[r2SCAN+D3(BJ)] Li2NaInCl6 (space group R3), -1.6% biaxial strain in the (10-10) plane: energy relative to the unstrained cell = 1.850 meV/atom, mean in-plane stress, positive in tension = -0.879 GPa